PET-OMat-S (machine-learned potential) predicts that BaMoSbO6 (P312, trigonal) has a bulk modulus of 84 GPa. r2SCAN predicts that CaLaPt2Si4 (Amm2) has a bulk modulus of 115 GPa. r2SCAN gives Ba5Ga6 (P-6m2, hexagonal) a bulk modulus of 30 GPa. r2SCAN predicts that NbRuCoAl (Pmmm) has a bulk modulus of 210 GPa. r2SCAN gives Rh7Ag (Fm-3m) a bulk modulus of 251 GPa. r2SCAN predicts that Lu2BiO2 (I4/mmm) has a bulk modulus of 81 GPa. r²SCAN+D3(BJ) predicts that C16H10ZnN4O2 (P-1, triclinic) (remark: doubtful: it relaxed to a cell whose proportions differ from the given one's by over 8%) has a bulk modulus of 17 GPa. PET-OMat-S (machine-learned potential) gives Hf2ZrW3N6 (P-62m, hexagonal) a bulk modulus of 299 GPa. r2SCAN predicts that Al8P5Bi3 (Amm2, orthorhombic) has a bulk modulus of 69 GPa. PBEsol+D3 predicts that MgCdSi2As4 (I-4, tetragonal) has a bulk modulus of 71 GPa. PBEsol gives Ti2Se (P6_3/mmc, hexagonal) a bulk modulus of 122 GPa. PBEsol predicts that LiYO2 (P4/nmm) has a bulk modulus of 120 GPa. PBEsol predicts that Ta4NbV3Fe4 (P2/m, monoclinic) has a bulk modulus of 240 GPa. SevenNet-0 (machine-learned potential) gives K2CdGe (Cmcm, orthorhombic) (same cell size and shape as K2CdSn) a bulk modulus of 8 GPa. r2SCAN predicts that HfGaS2 (R-3m) has a bulk modulus of 38 GPa. PET-OMat-S (machine-learned potential) gives ZnTe (R3m) a bulk modulus of 41 GPa. Experimentally, ZnTe (F-43m) has a bulk modulus of 50.9 GPa. PBEsol predicts that Ba5Bi2OTe (P4/mmm, tetragonal) has a bulk modulus of 34 GPa. PET-OMat-S (machine-learned potential) gives Sc2PdSb3 (P-4m2) a bulk modulus of 64 GPa. r2SCAN predicts that Lu2GeSe (R-3m, rhombohedral) has a bulk modulus of 72 GPa. PET-OMAD-S (machine-learned potential) predicts that AlBi3Mo4N12 (C2, monoclinic) has a bulk modulus of 91 GPa. PBEsol predicts that InScTl2Se4 (P2/m, monoclinic) has a bulk modulus of 48 GPa. SevenNet-0 (machine-learned potential) gives La2YIn3Se6 (C2/m) a bulk modulus of 32 GPa. SevenNet-l3i5 (machine-learned potential) gives CaAgAs (P6_3mc, hexagonal) a bulk modulus of 54 GPa. PBEsol predicts that In2BiTe (R-3m, rhombohedral) has a bulk modulus of 49 GPa.